Simulation summary

Calculations on nitrogen on the oxygen site near the interface of a-Al<sub>2</sub>O<sub>3</sub> on a-InGa<sub>3</sub>Zn<sub>2</sub>O<sub>8</sub> (site in the amorphous InGa<sub>3</sub>Zn<sub>2</sub>O<sub>8</sub> film, 2.5 Å off interface 1, bonds to 2 gallium and 2 zinc) with TASK (remark: one site in one model; a metastable level in HSE06; the glass itself may hold the carrier; the same calculation in HSE06 missed its lab check) yield a (0/-1) charge transition level above the a-InGa<sub>3</sub>Zn<sub>2</sub>O<sub>8</sub> VBM of 0.82 eV.

With DFT-HSE06, we obtain for interstitial O near the interface of amorphous HfO2 on amorphous InGa3Zn2O8 (0.7 Å into the amorphous HfO2 from interface 1, bonded to 1 O at charge +2, bonded to 2 Hf + 2 Zn at charge -2) (remark: one site in one model; includes a wider rearrangement of the stack; not converged with the cell's size; its depth differs with its charge; this method missed its lab check) a (+1/0) charge transition level above the a-InGa<sub>3</sub>Zn<sub>2</sub>O<sub>8</sub> VBM of 1.40 eV, a (+1/0) charge transition level below the CBM of amorphous InGa<sub>3</sub>Zn<sub>2</sub>O<sub>8</sub> of 1.46 eV, a (+1/0) charge transition level above the a-HfO<sub>2</sub> VBM of 0.85 eV and a (+1/0) charge transition level below the CBM of amorphous HfO<sub>2</sub> of 4.71 eV.